Computed values

r2SCAN meta-GGA gives Fe$_2$WGa (space group Fm$\bar{3}$m) a real part of the relative permittivity at 633 nm of 6.7 and an absorptive part ε$_2$ of the complex permittivity for 633 nm light of 24.
r2SCAN meta-GGA predicts that La$_2$Cu$_3$GaAl$_4$ (space group P$\bar{4}$m2) has a real part of the relative permittivity at 633 nm of 2.1 and an absorptive part ε$_2$ of the complex permittivity for 633 nm light of 21.
r2SCAN meta-GGA predicts that TiPd$_2$Al$_3$ (space group P4/mmm) has a real part of the relative permittivity at 633 nm of -5.3 and an absorptive part ε$_2$ of the complex permittivity for 633 nm light of 16.
r2SCAN meta-GGA predicts that MgRhPt$_6$ (space group P4/mmm) has a real part of the relative permittivity at 633 nm of -19 and an absorptive part ε$_2$ of the complex permittivity for 633 nm light of 27.